r²SCAN gives KAsO3 [P-1] an ε(0) of 5.9. r²SCAN gives La3AsO3 [C2/m] an ε(0) of 27.9. r²SCAN predicts that SrAlTaO5 [C2/c] has an ε(0) of 19.6. r2SCAN and r2SCAN+rVV10 gives HfSn2F8 [C2/m] an ε(0) of 12.8. r²SCAN predicts that KLi3PbO4 [P-1] has an ε(0) of 9.7. r²SCAN predicts that RbHo2Cu3S5 [Cmcm] has an ε(0) of 17.2. r2SCAN and r2SCAN+rVV10 predicts that Sr2SnSe3 [C2/c] has an ε(0) of 48.2. r²SCAN predicts that RhAs2 [P21/c] has an ε(0) of 32.1. r²SCAN gives LaYS3 [Pnma] an ε(0) of 18.7. r²SCAN gives Ga2SiS [I-42d] an ε(0) of 13.9. r²SCAN gives Cu3NbSe2S2 [Cmm2] an ε(0) of 6.8. r2SCAN and HSE06 gives Rb3CoO2 [Pnma] an ε(0) of 8.6.